According to r2SCAN, Y3OsO7 (C2221) has a Curie–Weiss temperature of -151 K.